First-principles data

[HSE06 on r2SCAN geometries] amorphous indium zinc oxide with an atomic In:Zn ratio of 1:2, Zn atom (bonded to 4 O; 1.99 Å from the defect) at an O vacancy (charge +2; the missing O was bonded to 2 In and 2 Zn; nearest metals Zn at 1.9 Å, In at 1.9 Å, Zn at 2.0 Å, In at 2.5 Å and Zn at 3.0 Å) (remark: such values missed their lab check; a learned potential made the glass): ⁶⁷Zn C_Q = 21.8 MHz
[HSE06 on r2SCAN geometries] a-InGaZnO (In:Ga:Zn = 3:1:1), Zn atom (bonded to 4 O; 3.47 Å from the defect) at interstitial H (charge +1; as a hydroxyl; nearest metals Ga at 2.4 Å, Zn at 2.4 Å, Zn at 2.7 Å, In at 3.0 Å and In at 3.2 Å) (remark: such values missed their lab check; a learned potential made the glass): ⁶⁷Zn C_Q = 14.5 MHz
[HSE06 on r2SCAN geometries] amorphous gallium zinc oxide with an atomic Ga:Zn ratio of 1:2, Zn atom (bonded to 4 O; 3.77 Å from the defect) at an O vacancy with one H 4.0 Å away (charge -1; as H on metal; the missing O was bonded to 1 Ga and 2 Zn; the metals nearest to the vacant site are Zn at 1.4 Å, Zn at 1.7 Å, Ga at 2.1 Å, Ga at 3.1 Å and Zn at 3.2 Å) (remark: such values missed their lab check; a learned potential made the glass; metals trap two of the electrons, and in HSE06 such forms are almost never as stable as charge +1): ⁶⁷Zn C_Q = 15.4 MHz
[r2SCAN] a-InGaZnO (In:Ga:Zn = 1:3:6), Zn atom (bonded to 4 O; to 5 O without the defect; 3.75 Å from the defect) at interstitial H (charge -1; as a hydroxyl; nearest metals Zn at 2.6 Å, Zn at 2.7 Å, Zn at 2.9 Å, Ga at 3.0 Å and In at 3.2 Å) (remark: such values missed their lab check; a learned potential made the glass; it may ionize in a larger cell; metals trap two of the electrons, and in HSE06 such forms are almost never as stable as charge +1): ⁶⁷Zn C_Q = 16.1 MHz, asymmetry parameter η of the electric field gradient tensor = 0.58
[HSE06 on r2SCAN geometries] amorphous indium zinc oxide with an atomic In:Zn ratio of 1:5, Zn atom (bonded to 5 O at 1.89 to 2.46 Å), melt-quench model no. 4, without defects (remark: such values missed their lab check; a learned potential made the glass): ⁶⁷Zn C_Q = -20.9 MHz
[HSE06 on r2SCAN geometries] amorphous In-Ga-Zn oxide (In:Ga:Zn = 1:1:2), Zn atom (neighbours O at 1.93, 1.94 and 2.18 Å; H at 1.61 Å; nearest metal Ga at 2.93 Å; 1.61 Å from the defect) at two interstitial H from a split H2 (charge 0; as one H on metal and a hydroxyl; the metals nearest to either H are Zn at 1.6 Å, Zn at 2.5 Å, In at 2.6 Å, In at 2.6 Å and In at 2.8 Å) (remark: such values missed their lab check; a learned potential made the glass): ⁶⁷Zn C_Q = 29.8 MHz, asymmetry parameter η of the electric field gradient tensor = 0.27
[HSE06 on r2SCAN geometries] a-InGaZnO (In:Ga:Zn = 1:2:1), Zn atom (bonded to 5 O; to 4 O without the defect; 3.82 Å from the defect) at an O vacancy holding two H (charge 0; as two H on metals; the missing O was bonded to 2 In, 1 Ga and 1 Zn; nearest metals Zn at 2.1 Å, In at 2.2 Å, Ga at 2.3 Å, In at 2.4 Å and In at 3.3 Å) (remark: such values missed their lab check; a learned potential made the glass): ⁶⁷Zn C_Q = -24.5 MHz
[HSE06 on r2SCAN geometries] amorphous indium zinc oxide with an atomic In:Zn ratio of 1:3, Zn atom (bonded to 4 O; 3.94 Å from the defect) at an O vacancy holding one H (charge -1; as H on metal; the missing O was bonded to 2 In and 2 Zn; nearest metals Zn at 1.9 Å, In at 1.9 Å, Zn at 2.1 Å, In at 2.4 Å and Zn at 2.7 Å) (remark: such values missed their lab check; a learned potential made the glass; it may ionize in a larger cell; metals trap two of the electrons, and in HSE06 such forms are almost never as stable as charge +1): ⁶⁷Zn C_Q = -12.3 MHz
[LAK on r2SCAN geometries] amorphous gallium zinc oxide with an atomic Ga:Zn ratio of 1:1, Zn atom (bonded to 4 O; 2.88 Å from the defect) at an O vacancy holding one H (charge +1; as H on metal; the missing O was bonded to 3 Ga; nearest metals Ga at 1.9 Å, Ga at 2.4 Å, Ga at 2.8 Å, Zn at 2.9 Å and Zn at 3.4 Å) (remark: such values missed their lab check; a learned potential made the glass): ⁶⁷Zn C_Q = 13.6 MHz
[r2SCAN] amorphous In-Ga-Zn oxide (In:Ga:Zn = 1:3:2), Zn atom (bonded to 4 O; 2.69 Å from the defect) at an O vacancy holding two H (charge +2; as one H on metal and a hydroxyl; the missing O was bonded to 2 Ga and 2 Zn; nearest metals Zn at 1.5 Å, Ga at 1.9 Å, Zn at 2.2 Å, Ga at 2.3 Å and Ga at 3.3 Å) (remark: such values missed their lab check; a learned potential made the glass): ⁶⁷Zn C_Q = 30.7 MHz, asymmetry parameter η of the electric field gradient tensor = 0.80
[LAK on r2SCAN geometries] amorphous gallium zinc oxide with an atomic Ga:Zn ratio of 1:5, Zn atom (bonded to 5 O; to 4 O without the defect; 3.67 Å from the defect) at interstitial H (charge -1; as H on metal; nearest metals Zn at 1.6 Å, Zn at 1.7 Å, Zn at 2.7 Å, Zn at 2.9 Å and Zn at 3.0 Å) (remark: such values missed their lab check; a learned potential made the glass; usually not the lowest form at this charge; includes a lasting rearrangement of the glass; the sign means little, as η is near 1): ⁶⁷Zn C_Q = 16.0 MHz
[LAK on r2SCAN geometries] amorphous In-Ga-Zn oxide (In:Ga:Zn = 2:1:1), Zn atom (bonded to 4 O; 2.37 Å from the defect) at interstitial H (charge -1; as a hydroxyl; nearest metals Zn at 2.4 Å, Zn at 2.4 Å, Ga at 2.8 Å, In at 2.9 Å and Ga at 3.0 Å) (remark: such values missed their lab check; a learned potential made the glass; it may ionize in a larger cell; metals trap two of the electrons, and in HSE06 such forms are almost never as stable as charge +1): ⁶⁷Zn C_Q = 18.9 MHz
[r2SCAN] a-InGaZnO (In:Ga:Zn = 4:2:3), Zn atom (bonded to 4 O; to 5 O without the defect; 2.40 Å from the defect) at an O vacancy holding two H (charge 0; as two H on metals; the missing O was bonded to 1 In, 1 Ga and 2 Zn; nearest metals Ga at 1.6 Å, Zn at 1.9 Å, In at 2.5 Å, Zn at 2.7 Å and Zn at 3.4 Å) (remark: such values missed their lab check; a learned potential made the glass): ⁶⁷Zn C_Q = 30.3 MHz, asymmetry parameter η of the electric field gradient tensor = 0.43
[HSE06 on r2SCAN geometries] amorphous indium zinc oxide with an atomic In:Zn ratio of 1:1, Zn atom (bonded to 4 O and 1 H; to 5 O without the defect; 2.21 Å from the defect) at an O vacancy holding two H (charge 0; as two H on metals; the missing O was bonded to 2 In and 2 Zn; nearest metals Zn at 2.0 Å, In at 2.1 Å, Zn at 2.5 Å, In at 2.7 Å and In at 3.4 Å) (remark: such values missed their lab check; a learned potential made the glass; the structure isn't a minimum in HSE06): ⁶⁷Zn C_Q = 21.2 MHz
[r2SCAN] amorphous gallium zinc oxide with an atomic Ga:Zn ratio of 2:1, Zn atom (bonded to 4 O; 3.38 Å from the defect) at an O vacancy holding one H (charge +1; as H on metal; the missing O was bonded to 3 Ga; nearest metals Ga at 1.7 Å, Ga at 2.1 Å, Ga at 3.0 Å, Ga at 3.0 Å and Zn at 3.1 Å) (remark: such values missed their lab check; a learned potential made the glass): ⁶⁷Zn C_Q = 22.9 MHz, asymmetry parameter η of the electric field gradient tensor = 0.31
[HSE06 on r2SCAN geometries] a-InGaZnO (In:Ga:Zn = 5:1:6), Zn atom (neighbours O at 1.91, 1.95 and 2.00 Å; H at 1.71 Å; nearest metal Ga at 2.82 Å; 1.71 Å from the defect) at an O vacancy holding one H (charge -1; as H on metal; the missing O was bonded to 2 In and 2 Zn; nearest metals Zn at 1.8 Å, In at 1.9 Å, In at 1.9 Å, Zn at 2.5 Å and Zn at 3.1 Å) (remark: such values missed their lab check; a learned potential made the glass; the structure isn't a minimum in HSE06; metals trap two of the electrons, and in HSE06 such forms are almost never as stable as charge +1; the sign means little, as η is near 1): ⁶⁷Zn C_Q = -21.7 MHz, asymmetry parameter η of the electric field gradient tensor = 0.86